Simulation summary

amorphous SiO$_{2}$ slab bearing 4.1 OH per square nanometer of surface, band of the Si-O stretch of O bonded to Hf and Si (mixed with the C-C stretch of CH3 bonded to C; the higher in wavenumber of 2 such; one mode per cell) at the reacting site before the step (O)2Hf(NEtMe)2* + H2O → (O)2Hf(NEtMe)(OH)* + HNEtMe (earlier: Hf(NEtMe)4 binds at O-H and loses NEtMe as HNEtMe, then the grafted group loses NEtMe as HNEtMe to another O-H), cell area 1.5 nm²
functional: r2SCAN+rVV10
remark: one small patch, and a learned potential made the glass
average bond length for the stretching mode: 1.600 Å
Cartesian interatomic force constant along the bond: 27.6 eV/Å²
share of the assigned vibration in the band: 36 %